Computed values

Q: What does PBE give for the (010) surface plane of Ta₃CN₂ (No. 40) (13.5 Å film)?
A: The work function is 4.8 eV.

Q: What does PBE give for a slab model of the (100) surface of BaSi (about 8 Å thick, with Y for the outermost Ba)?
A: The work function is 3.8 eV.